Calculated properties

Formula	Symmetry	System	Method	Remark	Result
Ga<sub>5</sub>BAs<sub>6</sub>	Pmm2, orthorhombic	-	PET-OMAD-S+D3(BJ) (machine-learned potential)	-	formation energy -0.16 eV/atom
Li<sub>2</sub>RuBr<sub>6</sub>	R-3, rhombohedral	-	PBEsol+SOC	-	net magnetic moment 0.22 μB/atom
In<sub>3</sub>AlN<sub>3</sub>As	Pm, monoclinic	-	PET-MAD-S 1.6 (machine-learned potential)	without LO-TO splitting	highest zone-center phonon frequency 655 cm-1
Ni6Ge2Si	P-62m	+2% biaxial strain in the (0001) plane, other dimensions held	GGA-PBEsol	-	phonon-limited resistivity at 300 K 18.2 μΩ cm
niobium gallium carbide (Nb<sub>2</sub>GaC)	R3m, rhombohedral	-	rev-vdW-DF2	-	volume 14.5 Å³/atom
HfAg2	P6/mmm	-	HISS	-	lowest optical phonon at the zone centre (negative if imaginary) 50.97 cm⁻¹
ordered Ru<sub>2</sub>Ge<sub>0.5</sub>Si<sub>0.5</sub>	P4/mmm, tetragonal	-	GGA-PBEsol	-	formation energy 0.09 eV/atom
NiPd<sub>2</sub>Zn	Fm-3m, cubic	-	LAK	-	density of states within about 0.2 eV of the Fermi level 0.863 states/eV per atom; mean Fermi velocity 2.294 10⁵ m/s; spin polarisation near the Fermi level -80.97 %; largest spin moment on one atom 0.958 μB
Mg<sub>3</sub>Pt<sub>2</sub>PdGa<sub>3</sub>	P-62m, hexagonal	-	PET-MAD-S 1.6 (machine-learned potential)	-	bulk modulus 103 GPa
Ti<sub>6</sub>Mn<sub>3</sub>TlCd<sub>2</sub>	Cmmm, orthorhombic	-	GGA-PBEsol	-	elastic Debye temperature 352.8 K
Ag<sub>3</sub>InGa<sub>2</sub>O<sub>6</sub>	C2/m, monoclinic	-	MACE-MPA-0 (machine-learned potential)	-	volume 13.4 Å³/atom
AgHg<sub>2</sub>InTeSe<sub>3</sub>	Cm, monoclinic	-	r²SCAN	-	density 6.787 g/cm³; mean distance to the nearest neighbour 2.658 Å; lattice constant a 8.861 Å; lattice constant b 8.855 Å; lattice constant c 7.557 Å; β of the conventional cell 125.4 °
SrNiZn<sub>2</sub>	R3m, rhombohedral	using the SrNiCu<sub>2</sub> cell parameters	LAK	-	theoretical band gap 0.00 eV
Hg2SSe	I-42d	-	GGA-PBEsol	-	shear modulus (Hill average) 15.02 GPa; Young's modulus (Hill average) 41.35 GPa; elastic constant C11 66.34 GPa; elastic constant C12 50.37 GPa; elastic constant C13 50.48 GPa; elastic constant C33 66.10 GPa
LaPtBr	P-3m1, trigonal	-	PET-OMat-S+D3(BJ) (machine-learned potential)	-	volume 28.9 Å³/atom
Mg3Zn2Sn	P4/mmm	-	SOGGA	without LO-TO splitting	highest zone-center phonon frequency 237 cm-1
Hf<sub>2</sub>TaAl	P4/mmm, tetragonal	-	rev-vdW-DF2	without LO-TO splitting	highest zone-center phonon frequency 287 cm-1
AuAlS<sub>2</sub>	R-3m, rhombohedral	-	GGA-PBEsol	-	mean electron effective mass 0.29 m_e
arsenopyrite-type RuSbS	-	-	PET-OMAD-S (machine-learned potential)	-	volume 18.1 Å³/atom
Sr<sub>3</sub>Ag<sub>2</sub>Mg<sub>2</sub>P<sub>4</sub>	P-3m1, trigonal	-1% biaxial strain parallel to (10-10)	PET-OMAD-S (machine-learned potential)	-	volume 22.3 Å³/atom
MgGeSe2	P-3m1	-	optB88-vdW	-	elastic Debye temperature 315.7 K
RbC<sub>2</sub>N<sub>2</sub>Br	C2/m, monoclinic	-1.5% biaxial strain parallel to (001)	GGA-PBEsol	-	volume 27.9 Å³/atom
Au3TaS4	P-43m	-	r²SCAN	without LO-TO splitting	highest zone-center phonon frequency 382 cm-1
Rb<sub>2</sub>LiTlI<sub>4</sub>	P2/m, monoclinic	-	GGA-PBEsol	-	bulk modulus 15 GPa